{"formula": "Sc3Pt2Ag3", "sg": "P31m, No. 157", "xc": "r²SCAN", "a-axis lattice constant [Å]": 7.282, "cell parameter along the c axis [Å]": 3.284}
{"formula": "ordered Ba2.5Sr2.5Mg", "sg": "C2/m, No. 12", "case": "Na_Sr (13-fold site), 1-in-15 replacement", "xc": "PET-MAD-S 1.6 (machine-learned potential)", "substitution energy E_sub [eV]": 0.2}
{"formula": "YPd2Sn", "sg": "Fm-3m, No. 225", "xc": "HISS", "theoretical E_gap [eV]": 0.0, "measured": "band gap = 0 eV (D0_3 (BiF3 type), a metal, no gap)"}
{"formula": "Sr2MgPd4Sb3", "sg": "P-4m2, No. 115", "case": "V_Pd (q = 0) (site 1 of 3), 30-atom supercell", "xc": "LDA", "average DOS within approximately ±0.4 eV of the Fermi level [states/eV per atom]": 0.445}
{"formula": "Zr2Ni2InSb", "sg": "I-42d, No. 122", "xc": "PBEsol", "theoretical E_gap [eV]": 0.4}
{"formula": "La3PdIn11", "sg": "P4/mmm, No. 123", "case": "V_In (q = 0) (site 3 of 4), 30-atom simulation cell, with respect to the elemental phases", "xc": "BEEF-vdW", "remark": "doubtful: it includes the strain energy of another functional's geometry", "E_f [eV]": 1.0}
{"formula": "LaYAg2", "sg": "Fm-3m", "case": "(110) surface, 10.4 Å film", "xc": "r2SCAN+SOC", "theoretical E_gap [eV]": 0.0}
{"formula": "half-Heusler ZrPdGe (110) surface", "case": "10.8 Å thick", "xc": "MACE-MPA-0+D3(BJ) (machine-learned potential)", "surface energy [J m⁻²]": 2.0}
{"formula": "LiInS2 (100) surface", "sg": "Pna21, No. 33", "case": "13.8 Å thick", "xc": "PBEsol", "surface energy [J m⁻²]": 0.5}
{"formula": "YAu2Ga2", "sg": "I4/mmm", "case": "(100) surface, 4.0 Å film", "xc": "LDA", "theoretical E_gap [eV]": 0.0}
{"formula": "Ag2HgSeI2", "sg": "Cmc21, No. 36", "xc": "PET-OMat-S (machine-learned potential)", "elastic-constant Debye temperature TD [K]": 97.95}
{"formula": "Al2AsN", "sg": "Cm, No. 8", "xc": "PBE0", "median of the energy distribution of optical transitions [eV]": 6.606}
{"formula": "Ni3Fe", "sg": "P4/mmm, No. 123", "xc": "PBEsol+SOC", "average DOS within approximately ±0.2 eV of the Fermi level [states/eV per atom]": 1.202, "largest single-site spin moment (m_max) [Bohr magnetons]": 2.559, "magnitude of the largest atomic orbital magnetic moment [Bohr magnetons]": 0.055, "measured": "Ni3Fe (Cu3Au type (L1_2), Pm-3m): ordered moment = 2.97 μB (for Fe, 298 K, neutron diffraction and magnetization)"}
{"formula": "L12 VPd3", "case": "Fe_V, 1-in-8 replacement", "xc": "LDA", "average DOS within approximately ±0.4 eV of the Fermi level [states/eV per atom]": 1.049, "spin polarisation near the Fermi level [%]": 51.28, "largest single-site spin moment (m_max) [Bohr magnetons]": 3.333}
{"formula": "Co2PdNi4", "sg": "R-3m, No. 166", "xc": "MACE-MPA-0 (machine-learned potential)", "GH [GPa]": 96.94, "aggregate Young's modulus Y (VRH) [GPa]": 251.1, "single-crystal elastic constant C11 [GPa]": 355.7, "single-crystal elastic constant C12 [GPa]": 148.7, "single-crystal elastic constant C13 [GPa]": 112.1, "single-crystal elastic constant C33 [GPa]": 381.4}
{"formula": "HfCu2Al", "sg": "P63/mmc, No. 194", "case": "V_Cu (q = 0), 32-atom simulation cell, with respect to the elemental phases", "xc": "PET-OMAD-S (machine-learned potential)", "E_f [eV]": 1.4}